Computed values

[PBE+U+D3(BJ)] RbCuH2O2 [C2], on the lattice of KCuH2O2: conduction-band effective mass = 0.70 m₀
[DFT (PBEsol)] BaSrTi2O6 [P4mm], +3% biaxial strain in the (001) plane, other dimensions held: conduction-band effective mass = 0.62 m₀
[DFT (PBEsol)] InGa4P5 [R3m]: conduction-band effective mass = 0.10 m₀
[DFT (r2SCAN)] zinc-blende InP [F-43m], +0.75% uniaxial strain along [110]: conduction-band effective mass = 0.07 m₀ [experiment: unstrained InP (zincblende, F-43m): electron mass 0.077 m_e (300 K)]
[DFT (r2SCAN)] luzonite Ga0.75Al0.25As [P-43m, #215], +1.2% biaxial strain in the (001) plane: conduction-band effective mass = 0.07 m₀
[GLLB-SC] orthorhombic MgZnSnO4 [Imma, #74]: conduction-band effective mass = 0.35 m₀
[TPSS] tetragonal ordered PbZr0.5Hf0.5O3 [I4mm, #107]: conduction-band effective mass = 0.32 m₀
[DFT-LDA] CdMnSe2 [Cm], +1.6% biaxial strain in the (010) plane: conduction-band effective mass = 0.14 m₀